Simulation summary

Within GGA-PBEsol, MgSi5 [P31m] is found to have a heat of formation of 0.00 eV/atom.
Ti3MoN5 [I-4, tetragonal] was studied in r²SCAN, where its heat of formation equals -1.43 eV/atom.
Within r2SCAN+U+rVV10, TiAsO3 [P21/c] is found to have a heat of formation of -2.35 eV/atom.
YTi3N5 [Cm, monoclinic] was studied in r²SCAN, where its heat of formation equals -1.64 eV/atom.
Within r²SCAN, NiIn2GaO6 [P-6m2, hexagonal] is found to have a heat of formation of -1.67 eV/atom.
Within r²SCAN, Sr3Nb2CS4 [Cmcm, orthorhombic] is found to have a heat of formation of -1.78 eV/atom.
Within r²SCAN, B44C3 [P1, triclinic] is found to have a heat of formation of 0.01 eV/atom.
Within r2SCAN+U, Zn2Ni2O3(O2) [P63/mmc] is found to have a heat of formation of -1.16 eV/atom.
Ag2InGe [Cmmm, orthorhombic] was studied in r²SCAN, where its heat of formation equals 0.12 eV/atom.
NiGe3 [R-3m, rhombohedral] was studied in r²SCAN, where its heat of formation equals -0.01 eV/atom.
Within r²SCAN, NiNb2N3 [P-62m, hexagonal] is found to have a heat of formation of -0.88 eV/atom.
Sc4Mg3Ag3 [R-3m, rhombohedral] was studied in r²SCAN, where its heat of formation equals -0.16 eV/atom.